According to LAK, Pd8In3Sb in #187 has a calculated band gap of 0.00 eV.
At the HSE06 level, AgBiO2 in #99 (at 1.5 GPa) (remark: doubtful: the step to a band edge, which was taken from another method's bands, may not hold here) shows a calculated band gap of 0.73 eV.
At the HSE06@PBE level, PbGe2Te2Se in #1 shows a calculated band gap of 0.91 eV.
According to PBEsol, Zr2N2O in #139 has a calculated band gap of 1.52 eV.
At the HSE06 level, InAl2GaAs3Sb in Cm (Cm order with 46% unlike pairs) shows a calculated band gap of 1.03 eV.
According to PBEsol, B5P3As2 in #160 has a calculated band gap of 0.87 eV.
According to PBEsol, LiCuI2 in P4/mmm has a calculated band gap of 0.00 eV.
According to HSE06, ordered Cd0.25Mg0.75S in #99 has a calculated band gap of 1.50 eV.
According to r²SCAN, LaNiGa2 in Cmmm (+3.6% uniaxial strain along [010], other dimensions held) has a calculated band gap of 0.00 eV.
According to PBE, TaPtNi2Si4 in #6 has a calculated band gap of 0.00 eV.
At the PW91 level, Nb3WO8 in #10 (+2% (001) biaxial strain) shows a calculated band gap of 0.00 eV.
According to HSE06, Cd4SSeTe2 in #156 (uniaxially strained by -2% along [0001]) has a calculated band gap of 0.83 eV.
At the vdW-DF-cx level, MnFe2PdNi8 in #99 shows a calculated band gap of 0.00 eV.
According to HSE06@PBE, SiSn in P63mc (at 6 GPa) has a calculated band gap of 0.96 eV.
At the PBE level, Rb2PtC2 in #164 (at the lattice parameters of K2PtC2) shows a calculated band gap of 1.22 eV.
At the PBEsol level, HfAl2 in #227 shows a calculated band gap of 0.00 eV.